At the DFT-r2SCAN level, RbMgScF6 (space group Imma, no. 74) shows a distance between the nearest magnesium and fluorine atoms of 1.92 Å, a distance between the nearest scandium and fluorine atoms of 2.00 Å and a distance between the nearest rubidium and fluorine atoms of 2.83 Å.

According to DFT-r2SCAN, YCo3C (space group Pm-3m, no. 221) has a R(450 nm) of 42 %, a R(550 nm) of 49 %, a R(633 nm) of 52 % and a R(650 nm) of 51 %.

According to r²SCAN+U+rVV10, TlAgFe2Cl8 (space group R-3) has a formation energy per atom of -1.01 eV/atom.

At the r²SCAN+U+rVV10 shifted to the HSE06 gap level, TlCrSnBr6 (space group P312, no. 149) shows a theoretical energy difference ΔE (absorption onset minus band gap) of 0.08 eV, a direct absorption onset at α = 10 μm⁻¹ of 2.87 eV, a coefficient of direct absorption for 589 nm light of 3.4 per μm and an ideal solar cell efficiency η (thickness L = 0.5 μm, direct absorption) of 15.3 %.

According to DFT-r2SCAN, Y6Ga2O (space group P21/c, no. 14) has an electric field gradient V_zz at Ga of 3.16 ×10²¹ V/m², an electric field gradient asymmetry η at the gallium nucleus of 0.58, a Ga quadrupolar coupling constant C_Q (absolute value) of 13.1 MHz, a highest nuclear quadrupole resonance frequency of gallium of 6.88 MHz, an electric field gradient V_zz at O of 1.26 ×10²¹ V/m² and an electric field gradient asymmetry η at the oxygen nucleus of 0.57.

At the DFT-r2SCAN level, Ba3SrIr2O9 (space group P-3m1, no. 164) shows a distance between the nearest iridium and oxygen atoms of 1.91 Å, a distance between the nearest strontium and oxygen atoms of 2.35 Å and a distance between the nearest barium and oxygen atoms of 2.90 Å.

According to DFT-r2SCAN, Ca6As2ON (space group P4/mmm, no. 123) (remark: metallic, and in good metals electrons carry most of the heat) has a B/G of 1.39, a longitudinal wave speed c_L of 6.06 km/s, a transverse sound velocity of 3.67 km/s, a mean sound speed of 4.06 km/s, a Debye temperature of 439 K and a minimum lattice thermal conductivity κ_min of 0.99 W/(m K).

According to r²SCAN+rVV10, PdGe2Te4 (space group R-3m) has a hyperbolic window width of 0.00 eV and a mean imaginary dielectric constant ε₂ due to interband transitions at wavelengths of 800 to 2500 nm of 42.

At the r²SCAN+rVV10 level, Cs8O3Br2 (space group C2/m, no. 12) shows a Cs 5p orbital occupancy per atom of 5.9, a centroid of the occupied Cs 5p PDOS (E_VBM = 0) of -8.67 eV, an O 2p orbital occupancy per atom of 5.4, a centroid of the occupied O 2p PDOS (E_VBM = 0) of -0.28 eV, a Br 4p orbital occupancy per atom of 5.8 and a centroid of the occupied Br 4p PDOS (E_VBM = 0) of -3.24 eV.

At the DFT-r2SCAN level, La2Ir3GaAl4 (space group P-4m2) shows an electric field gradient V_zz at La of 5.98 ×10²¹ V/m², an electric field gradient asymmetry η at the lanthanum nucleus of 0.73, a La quadrupolar coupling constant C_Q (absolute value) of 29.8 MHz, a highest nuclear quadrupole resonance frequency of lanthanum of 6.02 MHz, an electric field gradient V_zz at Ga of -5.33 ×10²¹ V/m² and an electric field gradient asymmetry η at the gallium nucleus of 0.00.

According to r²SCAN+rVV10, K2TeSe2 (space group Cmc21) has a hole effective mass along the c axis of 0.53 m_e, a hole mass along the a-axis of 0.57 m_e and a hole effective mass along [010] of 1.6 m_e.

According to DFT-r2SCAN, Sc2MgZrN (space group P4/mmm, no. 123) has a ⟨V_Bader⟩(Sc) of 14.4 Å^3, a ⟨V_Bader⟩(Mg) of 11.9 Å^3, a ⟨V_Bader⟩(Zr) of 35.8 Å^3 and a ⟨V_Bader⟩(N) of 14.9 Å^3.

At the DFT-r2SCAN level, CeOs2Si2 (space group I4/mmm, no. 139) shows a Ce 5d orbital occupancy per atom of 2.3, an occupied Ce 5d band center relative to the Fermi level of -2.84 eV, a Ce 4f orbital occupancy per atom of 1.1, an occupied Ce 4f band center relative to the Fermi level of -0.53 eV, an Os 5d orbital occupancy per atom of 7.2 and an occupied Os 5d band center relative to the Fermi level of -2.67 eV.

At the DFT-r2SCAN level, LaAsO3 (space group P21/c, no. 14) shows a valence-band separation E_v1 − E_v2 of 0.00 eV.

According to DFT-r2SCAN, ScZr2Ru4Ga (space group R-3m) has a CIELAB lightness L* of 74, a CIELAB red-green coordinate a* of -4, a yellowness (b*) of -2 and a CIELAB chroma C* of 4.

According to DFT-r2SCAN, Sr4CuGa3 (space group Pmm2, no. 25) has an interband ε_2 at 0.5 eV of 52, an interband ε_2 at 0.75 eV of 31, an interband ε_2 at 1 eV of 17, an interband ε_2 at 1.25 eV of 16, an interband ε_2 at 1.5 eV of 18 and an interband ε_2 at 2 eV of 9.5.

At the DFT-r2SCAN level, Ca2Rh4SbAs3 (space group P-4m2) shows an unscreened free-carrier plasma energy ħω_p of 3.54 eV, an unscreened plasma energy (minimum over polarisation directions) of 2.10 eV, a lowest plasmon energy ħω_pl of 17.75 eV, a plasmonic FOM (−Re ε/Im ε) at 633 nm of 0.44, an α_s (opaque sample) of 43 % and a VLT (10 nm film) of 40 %.

At the DFT-r2SCAN level, Sc6Rh2Sn (space group Immm, no. 71) shows a total magnetic moment per atom of 0.00 μB per atom.

According to r²SCAN+U, HgNiCoF6 (space group P-31c, no. 163) has an average on-site plus induced spin moment μ_s per Ni of 2 μ_B and an average on-site plus induced spin moment μ_s per Co of 3 μ_B.

At the DFT-HSE06 level, Na3I2Br (space group Immm, no. 71) shows a theoretical minimum vertical gap between the valence and conduction bands of 4.71 eV, a theoretical band-gap energy (incl. SOC) of 4.44 eV and a theoretical direct band gap with SOC of 4.44 eV.

According to DFT-r2SCAN, GaAl5 (space group Cmmm, no. 65) has an interband ε_2 at 0.5 eV of 191, an interband ε_2 at 0.75 eV of 80, an interband ε_2 at 1 eV of 36, an interband ε_2 at 1.25 eV of 22, an interband ε_2 at 1.5 eV of 25 and an interband ε_2 at 2 eV of 32.

According to r²SCAN+rVV10, CaI2·4H2O (space group P21/c, no. 14) has a volume per atom of 15.0 Å^3/atom.

At the DFT-r2SCAN level, Mg3HfCu8 (space group P3m1, no. 156) shows an ε_1 at 633 nm of -13 and an imaginary part of the dielectric function at 633 nm of 18.

At the DFT-r2SCAN level, CaLaAl3O7 (space group Cmm2, no. 35) shows a B/G of 2.04, a longitudinal wave speed c_L of 7.09 km/s, a transverse sound velocity of 3.86 km/s, a mean sound speed of 4.31 km/s, a Debye temperature of 545 K and a minimum lattice thermal conductivity κ_min of 1.5 W/(m K).